Computed values

## V2AlC in P63/mmc, Cl trapped at a vacancy of C
DFT (r2SCAN) results
remark: not checked against measurements
common logarithm of the vacancy content per matrix atom that puts half of the Cl in Cl–vacancy complexes at 100 °C: -28.8
common logarithm of the vacancy content per matrix atom that puts half of the Cl in Cl–vacancy complexes at 400 °C: -16.1
common logarithm of the vacancy content per matrix atom that puts half of the Cl in Cl–vacancy complexes at 800 °C: -10.2

## V in Im-3m, Cl trapped at a vacancy
PBEsol on rescaled r2SCAN geometries results
remark: not checked against measurements; run without spin, though r2SCAN would give the crystal moments
common logarithm of the vacancy content per matrix atom that puts half of the Cl in Cl–vacancy complexes at 100 °C: -35.8
common logarithm of the vacancy content per matrix atom that puts half of the Cl in Cl–vacancy complexes at 400 °C: -20.5
common logarithm of the vacancy content per matrix atom that puts half of the Cl in Cl–vacancy complexes at 800 °C: -13.4

## ZrB2 in P6/mmm, Cl trapped at a vacancy of B
PBEsol on rescaled r2SCAN geometries results
remark: not checked against measurements
common logarithm of the vacancy content per matrix atom that puts half of the Cl in Cl–vacancy complexes at 100 °C: -92.6
common logarithm of the vacancy content per matrix atom that puts half of the Cl in Cl–vacancy complexes at 400 °C: -51.7
common logarithm of the vacancy content per matrix atom that puts half of the Cl in Cl–vacancy complexes at 800 °C: -32.8

## TiAlN2 in I4_1/amd, Cl at a vacancy trap on the N sublattice
r2SCAN+rVV10 on rescaled r2SCAN geometries results
remark: not checked against measurements; the small cell strains the interstitial, raising its energy
common logarithm of the vacancy content per matrix atom that puts half of the Cl in Cl–vacancy complexes at 100 °C: -87.7
common logarithm of the vacancy content per matrix atom that puts half of the Cl in Cl–vacancy complexes at 400 °C: -48.5
common logarithm of the vacancy content per matrix atom that puts half of the Cl in Cl–vacancy complexes at 800 °C: -30.3

## molybdenum disilicide in I4/mmm, Cl at a vacancy trap on the Si sublattice
r2SCAN+rVV10 on rescaled r2SCAN geometries results
remark: not checked against measurements
common logarithm of the vacancy content per matrix atom that puts half of the Cl in Cl–vacancy complexes at 100 °C: -95.8
common logarithm of the vacancy content per matrix atom that puts half of the Cl in Cl–vacancy complexes at 400 °C: -53.0
common logarithm of the vacancy content per matrix atom that puts half of the Cl in Cl–vacancy complexes at 800 °C: -33.1